First-principles data

Crystal; Space group; System; experimental value; Functional; Remark; Calculated band gap [eV]
monoclinic KSbI4; C2/m, no. 12; +0.75% (100) biaxial strain; -; r2SCAN+D3(BJ); -; 1.6
tetragonal Sr2TeSe; P4/mmm, no. 123; -; -; DFT-LDA; -; 0.5
In7P5As2; I-4m2; +4.5% biaxial strain in the (100) plane; -; HSE; -; 0.3
In2Ag2Sn3; I4/mmm; -; -; MS1; -; 0.0
monoclinic GeSnO4; C2, no. 5; external pressure of 5 GPa; -; GLLB-SC; -; 3.7
orthorhombic gallium orthovanadate; Cmcm, no. 63; -; -; TASK; -; 4.0
La2Mo4O15; P21/c; +1% biaxial strain in the (001) plane, other dimensions held; -; optB88-vdW; -; 3.2
Ba2MnS4; Fmmm; -; -; r²SCAN; not the ground state; 0.0
tetragonal HfNbAg; I4mm, no. 107; -; -; PBEsol+SOC; -; 0.0
FeCo3Si2; C2/m; C2/m order with 47% unlike pairs; -; PBEsol+DMFT; -; 0.0
trigonal CdHgZn4S6; P3m1, no. 156; -; -; evGW0@r2SCAN; -; 1.9
tetragonal yttrium platinum borocarbide; I4/mmm, no. 139; uniaxially strained by +2% along [001], zero transverse strain; unstrained YPt2B2C (LuNi2B2C type, I4/mmm): band gap 0 eV (a metal, no gap); HISS+SOC; -; 0.0